Simulation summary

With r2SCAN+rVV10//rev-vdW-DF2, we obtain for the elementary step HCOOH* → COOH* + H* on CH3-covered Ru(0001) with 5.9 preadsorbed CH3 per nm² (supercell area of 1.02 nm²) (remark: the same calculation in rev-vdW-DF2 missed its lab check on clean surfaces' barriers; any barrier to entering the layer is left out) a transition-state energy referenced to the vapour-phase reactant of -0.55 eV.
With HSE06, we obtain for Pd on La's site in cubic La2O3 (space group Ia-3) (on the 8a site with 6 O neighbours at a mean 2.45 Å) (remark: this charge state isn't settled) a distance between Pd and its nearest neighbor O in the -1 charge state of 2.16 angstrom, an off-centre displacement of the Pd atom at charge -1 of 0.00 angstrom, a distance between Pd and its nearest neighbor O in the -2 charge state of 2.09 angstrom, an off-centre displacement of the Pd atom at charge -2 of 1.27 angstrom, a distance between Pd and its nearest neighbor O in the -3 charge state of 2.09 angstrom and an off-centre displacement of the Pd atom at charge -3 of 1.49 angstrom.
With RPBE//r2SCAN+rVV10, we obtain for the reaction In* + 3 F* + 2 Htfac(g) → In vacancy + InF(tfac)2(g) + 2 HF(g) (tfac = trifluoroacetylacetonate) at a top In atom (originally bonded to 3 O and 3 F) on surface-fluorinated bixbyite In2O3(111) (F coverage: 3.4 atoms/nm²) (1.78 nm² supercell) (remark: r2SCAN+rVV10 missed its lab check on which materials etch) an overall energy of reaction per atom etched of 3.24 eV.
With PBEsol, we obtain for the band of the bend of CH bonded to two C and two Mo (mixed with the C-C stretch of CH bonded to two C and two Mo; the 5th highest in wavenumber of 7 such; 2 modes per cell) at the reacting site after the step RuCp2 → Ru(C5H5)* + C5H5* on uncovered (110) face of molybdenum (1.1 nm² surface cell) (remark: such values missed their lab check in r2SCAN+rVV10; the product may have lower forms) an ω_harm (intensity-weighted mean) of 898 cm-1.
Calculations on the reaction intermediate for oxidation of the Si-Si bond in SiH(SiH3)2-SiH3 (silicon cluster) by aqueous HO2⁻ (6 further explicit waters, etchant at 1 mol/L, multistep oxidation; at this point: with the bond whole) with ωB97M-V/SMD//B3LYP-D4 yield a Si–Si(leaving group) Wiberg bond index of 0.94, an IAO partial charge of the central Si of -0.03 e and a q_IAO(leaving Si) of 0.54 e.
With LC-ωPBE-D3(BJ)/SMD//B3LYP-D4 with no outer waters and a literature proton hydration energy, we obtain for H⁺ release from aqueous [Cr(SO4)(H2O)5]⁺ to form dissolved [Cr(SO4)(OH)(H2O)4] (ligand, in any protonation state: sulfate) (remark: the same calculation in ωB97M-V/SMD missed its lab check; the method's mean absolute error on like measurements is 4.1 log units) a pK_a at 25 °C of 1.5.
Calculations on a nearest-neighbor Nb_Hf–Zr_Hf pair in monoclinic hafnium(IV) oxide (space group P21/c) (charge 0, spin 1/2, about C1 symmetry, nucleus: Nb with 7 O at 2.00 to 2.26 Å, part of the defect and with the most spin) with DD-PBE0 on HSE06 geometries yield a net unpaired spin inside the atomic Voronoi polyhedron of 0.768 electrons.
Calculations on interstitial H in amorphous InGaZnO4 of low density (5.24 g/cm³) (168-atom sample no. 2, Fermi level at the conduction band minimum, against ½H2) with r2SCAN (remark: a learned potential made the glass; the activation energy is too high, to judge by measurements) yield a formation plus migration energy for long-range diffusion, from the lowest-energy site, charge state +1 of 0.13 eV.